| compound | theory | conduction band edge minus last level energy [eV] | decimal logarithm of the dark-current density J_d [A/cm²] |
|---|---|---|---|
| Se defect in 6e14 cm⁻³ doped Si of thickness 3 µm | VASP (PBE, one k-point) | 0.452 | -16.6 |